First-principles data

[scalar-relativistic MP2] pair of neutral Ga and Re atoms in vacuum, lowest electronic state found, head-on collision, by centre-of-mass energy (remark: not checked against measurements; lacks spin-orbit coupling, which matters here): distance of closest approach (at 1 eV) = 1.996 Å, distance of closest approach (at 3 eV) = 1.842 Å, distance of closest approach (at 10 eV) = 1.625 Å, distance of closest approach (at 100 eV) = 1.121 Å
[scalar-relativistic ωB97M-V] an isolated pair of neutral Co and Os atoms, lowest electronic state found, head-on collision, by centre-of-mass energy (remark: not checked against measurements): distance of closest approach (at 300 eV) = 0.853 Å, distance of closest approach (at 1000 eV) = 0.646 Å, distance of closest approach (at 3000 eV) = 0.4711 Å